InGaZnO4 with an amorphous structure, 96 O atoms, sample 5, generated by quenching, no defect introduced
functional: r2SCAN with semicore states
remark: such values missed their lab check; a learned potential made the glass
mean size of the quadrupole coupling C_Q of ¹⁷O (over all): 3.54 MHz
mean size of the quadrupole coupling C_Q of ¹⁷O (over the 43 bonded to 3 metals): 4.73 MHz
mean size of the quadrupole coupling C_Q of ¹⁷O (over the 53 bonded to 4 metals): 2.56 MHz